* NaF3 (R-3m), (11-20) surface, 3.7 Å film: HSE12 electron affinity 5.06 eV
* HfTaSe (P4/nmm, no. 129): rev-vdW-DF2 calculated VBM–CBM gap 0.00 eV
* WCuAl (P3$_1$12, no. 151): rMS-RPBEl (remark: doubtful: it includes the strain energy of another functional's geometry) E$_f$ 0.20 eV/atom
* MnRuBi$_2$P$_2$ (Pm, no. 6): DFT-r2SCAN cell volume per atom 20.2 Å^3/atom